{"compound": "a-SiO2 surface at a coverage of 4.1 F nm⁻²", "system": "etch step (*O)SiF3 + FNO(g) → *ONO + SiF4(g) (FNO breaking the last Si-O back bond; once the site has reacted with 2 HF), Si site, reactant r(Si-F) = 1.56, 1.57, 1.57 Å and r(Si-O) = 1.60 Å, rupture of the 1.60 Å bond, A_cell = 1.45 nm²", "method": "r2SCAN+rVV10", "remark": "this method missed its lab check on barriers; a lower path may exist; one patch of a glass that a learned potential made; one site of one small amorphous model; the surface is metastable, as it has a lower form", "E(TS) − E(adsorbed reactants) [eV]": 0.47, "saddle-point energy relative to the separated-reactant asymptote [eV]": 0.08, "reverse barrier height measured from the adsorbed product state [eV]": 0.09}
{"compound": "elementary step C2H2* → 2CH* on the Rh(100) surface", "method": "rev-vdW-DF2", "remark": "this method missed its lab check", "forward barrier Ea,fwd, referenced to the adsorbed reactant [eV]": 1.21, "transition-state energy relative to the gas-phase reactant [eV]": -2.13}
{"compound": "clean Ir(111)", "system": "band of the twist of SiH2 bonded to three Ir (one mode per cell) at the reacting site before the step SiH3* → SiH2* + H* (earlier: SiH4 dissociates at its bond to H), A_cell = 1.0 nm²", "method": "r2SCAN+rVV10", "remark": "such values missed their lab check in r2SCAN+rVV10; one H had left the Si atom beforehand, which the equation doesn't show", "harmonic frequency [1/cm]": 504, "harmonic vibrational frequency upon H-to-D isotopic substitution [1/cm]": 357}
{"compound": "Cu", "space_group": "Fm-3m", "system": "La migration by the vacancy mechanism, on Cu's site, paired with a vacancy of Cu", "method": "DFT (r2SCAN)", "remark": "not checked against measurements", "Em (3D) [eV]": 1.33, "highest saddle-point energy for solute jumps, relative to the most stable solute–vacancy pair [eV]": 1.33, "vacancy–solute binding energy, positive for attraction [eV]": 1.38}
{"compound": "partially F-terminated AlN(0001) (three F to every four top Al atoms)", "system": "surface Al atom (bonded to F and 3 N; 1.7 Å below the adsorbate-free surface's top heavy atom) beside intact adsorbed AlMe2Cl, surface coverage 1.00 nm⁻²", "method": "HSE06 ΔSCF on r2SCAN+rVV10 geometries", "remark": "its lab check passed, but had no case like this; the slab has an unscreened polarization field; the slab's own field lowers the top's lines by roughly 0.55 eV against the substrate's; its calibration, in a metal, may not carry over; at best metastable, as a reacted form is lower; a bond of the surface opens", "Al 2p3/2 core-level binding energy (CLBE, from the surface's pre-adsorption vacuum level, aligned to one measured peak) [eV]": 79.83}
{"compound": "interstitial H near the nitrided SiO2/4H-SiC(11-20) interface", "system": "on the a-SiO2 side, 2.1 Å from interface 1, bonds: 1 N at charge +1, 1 Si at charge -1", "method": "TASK", "remark": "one site in one model; shallow levels aren't counted; its depth differs with its charge", "stable charge state at the VBM of 4H-SiC [e]": 1, "stable charge state for EF at the 4H-SiC conduction band minimum [e]": -1}
{"compound": "amorphous In-Ga-Zn oxide (In:Ga:Zn = 2:1:3)", "system": "metal atom (of those within 4 Å) whose 1s level changes most at interstitial H (charge +1)", "method": "LAK ΔSCF on r2SCAN geometries", "remark": "not checked against measurements; a learned potential made the glass; most sites include a lasting rearrangement of the glass", "1σ width of the Zn 2p core-level shift (CLS) distribution for the 13 sites where that species is Zn [eV]": 0.22}
{"compound": "zinc-blende Si0.5Ge0.5", "system": "P_Ge-O_i associate, an ordered alloy, charge 0, spin 1/2, about Cs symmetry, nucleus: Ge with 4 Si at 2.40 to 2.41 Å, 7.86 Å from the atom with the most spin, mean of 4 alike", "method": "DD-PBE0 on HSE06 geometries", "remark": "this charge is never the stable one; probably depends on the cell's size; sensitive to the k-mesh", "Voronoi spin population of the atom [electrons]": 0.009}
{"compound": "zinc-blende AlAs", "space_group": "F-43m", "system": "Al on As's site, net spin 2 μB at charge 0 and 1 μB at charge -1", "method": "HISS", "remark": "from an extrapolated curve; such barriers missed their lab check, and real ones can be far lower", "ΔEb for electron capture, q = 0 (classical, from potential energy curves along the configuration coordinate) [eV]": 0.37, "classical activation energy for hole capture at charge -1, from the CC diagram [eV]": 1.16}
{"compound": "baddeleyite-type HfO2", "system": "Sn_Hf-H_i associate, total magnetic moment 0 μB for q = -1 and 1 μB for q = -2, metastable configuration at q = -2", "method": "HSE06 + one-dimensional multiphonon theory", "remark": "one charge is never the lowest (negative U); the pair isn't bound at some charges; from an extrapolated curve; such values missed their lab check badly, and real capture can be far faster", "σn(T = 300 K) for direct multiphonon capture of an electron at a defect of charge -1 [cm²]": 1.8e-17, "σn(T = 150 K) for direct multiphonon capture of an electron at a defect of charge -1 [cm²]": 2.3e-18, "σn(T = 450 K) for direct multiphonon capture of an electron at a defect of charge -1 [cm²]": 5.2e-17, "electron trapping coefficient at 300 K via direct multiphonon emission, trap charge state -1 prior to capture [cm³/s]": 1.6e-10, "activation energy of the electron capture cross-section near 300 K, charge state -1 [eV]": 0.07}
{"compound": "In-Ga-Zn oxide (amorphous, 2:1:1 metal atomic ratio)", "system": "O atom (bonded to 1 Ga and 2 Zn; 3.14 Å from the defect) at interstitial H (charge +1; as a hydroxyl; nearest metals Ga at 2.4 Å, Ga at 2.6 Å, Ga at 2.8 Å, In at 3.1 Å and Zn at 3.1 Å)", "method": "DFT (r2SCAN)", "remark": "such values missed their lab check; a learned potential made the glass", "C_Q(¹⁷O) [MHz]": 5.21, "quadrupolar asymmetry": 0.40}
{"compound": "amorphous In-Ga oxide (In:Ga = 2:1)", "system": "O atom (bonded to 3 In and 1 Ga; 1.79 Å from the defect) at an O vacancy (charge +2; the missing O was bonded to 4 In; nearest metals In at 2.1 Å, In at 2.2 Å, In at 2.4 Å, In at 2.7 Å and In at 3.2 Å)", "method": "HSE06 on r2SCAN geometries", "remark": "such values missed their lab check; a learned potential made the glass", "C_Q(¹⁷O) [MHz]": 2.27}
{"compound": "near-interfacial F_i defect in an a-HfO2/a-InGaZn4O7 stack", "system": "amorphous HfO2 layer, 1.9 Å away from interface 1, bonded to 3 hafnium atom(s) when the charge is +1 and 4 when it is -1", "method": "HISS", "remark": "one site in one model; shallow levels aren't counted; includes a wider rearrangement of the stack; the defect moves or rebonds away from this site", "stable charge state at the a-InGaZn4O7 VBM [e]": 1, "equilibrium defect charge in the n-type limit, EF = EC of amorphous InGaZn4O7 [e]": -1}
{"compound": "monoclinic ZrO2", "space_group": "P21/c, monoclinic", "system": "Sc_Zr, N↑ − N↓ equivalent to 1 μB at q = 0 and 0 μB at q = -1", "method": "DD-r2SCAN", "remark": "the same atoms are lower as another defect; the host also self-traps holes; such values missed their lab check", "vertical photoionisation energy for hole release from charge state 0 [eV]": 2.41}
{"compound": "short-circuited RuO2(100)/Hf0.5Zr0.5O2(001)/RuO2(100) capacitor with a polar Pca2_1 film and O-terminated electrodes", "system": "8 cation planes thick, ordered alloy, rutile RuO2 strained to fit the film, abrupt single-domain model, polarization counted from cubic fluorite, with 1/2 O added and 1/2 H added for each outermost cation at its top interface, polarized away from the top interface, at the interface that the polarization points away from", "method": "r2SCAN+rVV10", "remark": "not checked against measurements; the film became distorted at an interface; the film reconstructed here", "areal number density of film Hf to electrode Ru contacts [per nm²]": 5.0, "shortest Hf(film)–Ru(electrode) distance [Å]": 3.12, "⟨d⟩ of Hf(film)–Ru(electrode) contacts [Å]": 3.53, "areal number density of film Zr to electrode Ru contacts [per nm²]": 5.0, "shortest Zr(film)–Ru(electrode) distance [Å]": 3.22, "⟨d⟩ of Zr(film)–Ru(electrode) contacts [Å]": 3.38}
{"compound": "dissociation of CH2CHCH2* into CH2CCH2* and H* on the Si-terminated NiSi2(111) surface precovered with 2.6 Si atoms/nm²", "system": "lateral cell area: 1.15 nm²", "method": "rev-vdW-DF2", "remark": "the surface itself rearranges", "dTS(C-H), breaking bond [Å]": 1.42, "modulus of the imaginary harmonic frequency of the transition structure on a rigid slab [1/cm]": 1036, "q_Bader(ads) at the TS [e]": -1.15, "ZPE correction to the forward barrier [eV]": -0.22}
{"compound": "interstitial H near the interface of orthorhombic Hf0.5Zr0.5O2(100) on amorphous SiO2", "system": "1.8 Å into the amorphous SiO2 from interface 1, bonded to 1 O at charge +1, bonded to 1 Si at charge -1", "method": "TASK", "remark": "one site in one model; a metastable level in HSE06; the H stays a proton, with its electrons on the stack's own atoms; its depth differs with its charge; the same calculation in HSE06 missed its lab check", "Fermi energy, from the orthorhombic Hf0.5Zr0.5O2 VBM, at which charge states +1 and 0 are equally stable [eV]": 5.05, "Fermi energy, from the orthorhombic Hf0.5Zr0.5O2 VBM, at which charge states 0 and -1 are equally stable [eV]": 1.83}
{"compound": "gaseous ReCl3", "system": "name: rhenium trichloride", "method": "binary-encounter-Bethe (BEB) theory on G0W0 levels//ωB97X-D3(BJ)", "remark": "not checked against measurements", "total electron ionization cross section at 10 eV [Å²]": 0.0880, "total electron ionization cross section at 12 eV [Å²]": 0.505, "total electron ionization cross section at 15 eV [Å²]": 2.57, "total electron ionization cross section at 20 eV [Å²]": 6.58, "total electron ionization cross section at 30 eV [Å²]": 11.5, "total electron ionization cross section at 50 eV [Å²]": 15.2}
{"compound": "bixbyite In2O3(111) with a bridging hydroxyl coverage of 3.4 OH/nm²", "system": "reaction O-H* + InCl3 → O-InCl2* + HCl (first ligand exchange), lateral cell area of 1.78 nm²", "method": "transition-state theory on RPBE//r2SCAN+rVV10", "remark": "r2SCAN+rVV10 missed its lab check on barriers; a barrierless path may exist; a higher saddle may lie on the way; the products lie above the transition state; the saddle may be that of another motion", "lg(k/s⁻¹), adsorbed state → TS, at 100 °C": -4.4, "lg(k/s⁻¹), adsorbed state → TS, at 200 °C": -0.6, "lg(k/s⁻¹), adsorbed state → TS, at 300 °C": 1.8, "lg(k/s⁻¹), adsorbed state → TS, at 400 °C": 3.6}
{"compound": "amorphous In-Ga-Zn oxide (In:Ga:Zn = 3:2:1)", "system": "O atom (neighbours In at 2.06 Å (which has 5 O), In at 2.07 Å (6 O), In at 2.13 Å (5 O)), defect-free, quenched sample 6, 1 eV broadening, energy scale calibrated to ZnO's measured peak", "method": "LAK with a full core hole on r2SCAN geometries", "remark": "not checked against measurements; a learned potential made the glass", "oxygen K-edge photoabsorption cross section at peak 1 of 3 [Mb]": 0.94, "absolute height of the 2nd of 3 peaks in the oxygen K-edge absorption spectrum [Mb]": 0.63, "O K-edge XANES peak cross-section (peak 3 of 3) [Mb]": 0.70}
{"compound": "W", "space_group": "Im-3m, cubic", "system": "yttrium diffusion by exchange with a vacancy, occupying the W lattice site, associated with a missing W atom", "method": "RPBE on r2SCAN geometries", "remark": "the same calculation in r2SCAN missed its lab check on differences between solutes", "activation energy of diffusion with equilibrium vacancies [eV]": 4.55, "activation energy of diffusion at a fixed vacancy concentration [eV]": 1.31}
{"compound": "a-TiSi2O6", "system": "one NO molecule", "method": "r2SCAN+rVV10", "remark": "not checked against measurements; a learned potential made the glass; the search can miss sites where the gas takes an electron or reacts; in some cells counted from a lower form of the glass, or the top is approximate, as no saddle converged", "activation energy for diffusion, from the most stable site to the top of the easiest path through the glass (median of 5 cells) [eV]": 1.06, "ZPE-corrected diffusion barrier (highest point on the lowest-barrier path through the glass, relative to the most stable site, median of 5 cells) [eV]": 1.09}
{"compound": "surface step Si3H8(ads) → SiH3SiH2(ads) + SiH3(ads) on Co/Si-terminated CoSi(100) with a preadsorbed Cp coverage of 1.9 nm⁻²", "system": "lateral cell area: 1.56 nm²", "method": "r2SCAN+rVV10//rev-vdW-DF2", "remark": "the same calculation in rev-vdW-DF2 missed its lab check on clean surfaces' barriers; the slab's lower magnetic state isn't used", "reverse barrier referenced to the products adsorbed separately [eV]": 1.36, "transition-state energy relative to the gas-phase reactant [eV]": -3.12}
{"compound": "Ni3Si", "space_group": "Pm-3m, cubic", "system": "Al_Si, Δμi ≤ 0 and vacancy E_f ≥ 0 as the only bounds on the rich limits, no limits from other compounds", "method": "PBEsol on r2SCAN geometries", "remark": "not checked against measurements", "solution energy of Al under Ni-rich conditions, relative to bulk Al [eV]": -1.84, "solution energy of Al under Si-rich conditions, relative to bulk Al [eV]": 0.28}
{"compound": "a-HfO2 on a-In2O3", "system": "In atom (bonded to 4 O at 2.02 to 2.08 Å; 2.1 Å from the defect's centre; 3.7 Å into the amorphous In2O3 from the interface) at an O vacancy with added 2 H (charge +4; 5.2 Å into the amorphous In2O3 from the interface) in a stack", "method": "HSE06 ΔSCF", "remark": "atoms' shifts narrowly missed their lab check; one small model of the interface; includes a wider rearrangement of the stack; an unsure alignment; the passivant doesn't stay bonded at the defect", "In 3d core-level shift relative to the same atom in the defect-free structure [eV]": 0.35}
{"compound": "BF3 adsorbed on fluorinated bixbyite Y2O3(111) with 3.1 bridging F per nm²", "system": "undissociated, 0.52 molecules/nm²", "method": "RPBE-D3//r2SCAN+rVV10", "remark": "not checked against measurements", "adsorption energy (negative if bound) [eV]": -2.02}
{"compound": "HfZrO4", "space_group": "Pc", "system": "Mg on Hf's site next to Ti on Hf's site, polar orthorhombic phase, Hf and Zr in alternate (001) planes, charge -2, atom: Mg with 7 O at 2.05 to 2.52 Å, part of the defect", "method": "PBEsol ΔSCF on r2SCAN geometries", "remark": "such values missed their lab check, which had only other elements; the frozen core may make Mg's shifts 10 to 20% too large", "Mg 2p core-level binding energy shift relative to substitutional Mg on the Hf site in charge state -2 [eV]": 0.10}
{"compound": "gas-phase reaction Hf(CH3)2Cp2 + SiH3OSiOSiH3 → Hf(Si(CH3)(OSiH3)2)(CH3)Cp2", "system": "second reactant: a molecular model of a twofold Si, which is a silylene; surface modeled: silica", "method": "ωB97X-D3(BJ)", "internuclear separation of the reacting Hf–C bond in the first reactant [Å]": 2.25, "Mayer's bond order for the reacting hafnium-carbon bond in the first-listed reactant": 1.07, "Hirshfeld partial charge on the Hf atom of the first reactant [e]": 0.53}
{"compound": "the aqueous cleavage of the Zr-O bond of Zr(OH)2F-OZr(OH)3 (a cluster model of ZrO2) by H3PO4", "system": "3 further explicit waters, etchant at 1 mol/L, a path on which the metal first binds the new group", "method": "r2SCAN-D4/SMD//B3LYP-D4", "remark": "this method missed its lab check; the change with temperature is unreliable; the metal has fewer neighbors than in many solids, so may react far more easily than its film; the metal may hold too few waters; ωB97M-V's barriers on metals are below measured ones; forms with a further bridge, which can be much lower, were left out", "log₁₀(k_TST/s⁻¹) per bond (80 °C, [etchant] = 1 M)": 6.4, "log₁₀(k_TST/s⁻¹) per bond (160 °C, [etchant] = 1 M)": 7.6}
{"compound": "pristine RuAl (110) facet", "system": "C atom (in C8H12Pt; bonded to H, 2 C and Pt) of reacted Pt(MeCp)Me3 (split into C8H12Pt (on Al and Ru), CH3 (on Al and Ru) and H (on Ru)), surface coverage 1.00 nm⁻²", "method": "r2SCAN ΔSCF on r2SCAN+rVV10 geometries", "remark": "not checked against measurements; other products may be lower", "core-level C 1s binding-energy shift (relative to C bonded to H, 2 C and Pt in gaseous Pt(MeCp)Me3, a mean over 2 such atoms, after adding the adsorbate-free surface's work function) [eV]": -1.54, "initial-state part of the C 1s shift (relative to C bonded to H, 2 C and Pt in gaseous Pt(MeCp)Me3, a mean over 2 such atoms, after adding the adsorbate-free surface's work function) [eV]": 0.60, "final-state (screening) part of the C 1s shift (relative to C bonded to H, 2 C and Pt in gaseous Pt(MeCp)Me3, a mean over 2 such atoms, after adding the adsorbate-free surface's work function) [eV]": -2.14}
{"compound": "lone Al adatom on an Cr-doped Al(111) surface (1/4 of top-layer sites substituted)", "method": "DFT-PBEsol", "remark": "the added element's arrangement is assumed", "d_min(adatom–Al) at the saddle point of the lowest-energy hopping path [Å]": 2.63, "zTS − z_top(clean) for the lowest-barrier hop [Å]": 2.01, "q_Bader(TS), lowest-barrier hop [e]": 0.10, "absolute Hirshfeld spin moment of the adatom at the saddle point of the easiest hop [Bohr magnetons]": 0.01}
{"compound": "beta-Ga2O3", "system": "Be_Ga-Zr_Ga associate, charge +1, spin 1/2, on the Ga site with 4 O at a mean 1.84 Å and the Ga site with 6 O at a mean 2.00 Å, about C1 symmetry, nucleus: Ga with 6 O at 1.91 to 2.11 Å, 2.11 Å from the atom with the most spin", "method": "hybrid DFT (HSE06)", "⁶⁹Ga quadrupolar coupling constant CQ [MHz]": 23.1, "η_EFG": 0.12, "Voronoi spin population of the atom [electrons]": -0.006, "s contribution to the site's PAW-sphere spin magnetisation [electrons]": -0.003, "site-projected net spin of p character (PAW sphere) [electrons]": -0.006, "d contribution to the site's PAW-sphere spin magnetisation [electrons]": -0.001}